{"formula": "hexagonal Mg4Pt2GaGe", "sg": "P-6m2", "xc": "DFT-PBEsol", "elastic constant C33 [GPa]": 165.8, "elastic constant C44 [GPa]": 51.74, "Poisson's ratio (Hill average)": 0.249, "longitudinal speed of sound in a polycrystal [km/s]": 4.840, "transverse speed of sound in a polycrystal [km/s]": 2.799, "elastic Debye temperature [K]": 356.1}
{"formula": "NbPd2Al", "sg": "P4/mmm", "case": "at 4 GPa", "xc": "DFT-HSE06", "calculated band gap [eV]": 0.00}
{"formula": "YBiV2O8", "sg": "I-4m2", "xc": "DFT-PBEsol", "formation energy [eV per atom]": -2.55}
{"formula": "trirutile magnesium tantalate", "case": "uniaxially strained by -0.8% along [110]", "xc": "MACE-MPA-0+D3(BJ) (machine-learned potential)", "energy relative to the unstrained cell [meV/atom]": 0.821, "uniaxial stress, positive in tension [GPa]": -2.863}
{"formula": "CsNO2", "sg": "Imm2", "xc": "DFT-r2SCAN", "calculated band gap [eV]": 2.91}
{"formula": "trigonal Zr2PtS4Se2", "sg": "P3m1", "xc": "rVV10", "lowest optical phonon at the zone centre (negative if imaginary) [cm⁻¹]": 23.30}
{"formula": "tetragonal TaRhCoZn", "sg": "I-4m2", "xc": "DFT-HSE06", "volume [Å³ per atom]": 13.6}
{"formula": "tetragonal ordered ZnS0.4Te0.6", "sg": "I-4m2", "xc": "DFT-r2SCAN", "electron effective mass [electron masses]": 0.14}